DFT results

Crystal, Symmetry, Theory, Remark, Cd2Sn2As3Sb–Zn2Sn2As3Sb mixing energy (C2 endmembers as reference) [meV atom⁻¹]
As6 Cd3 Sb2 Sn4 Zn1, "P1, no. 1", B1WC, doubtful: it includes the strain energy of another functional's geometry, 5.997
Zn3CdSn4As6Sb2, P1, r²SCAN, -, 6.297